[PBEsol at r²SCAN's lattice] zinc-blende CdTe in F-43m, F on Te's site, charge -1, C2v symmetry: F–Cd separation averaged over 2 neighbours of the defect's fluorine atom (64-site supercell, single-k-point sampling) = 2.226 Å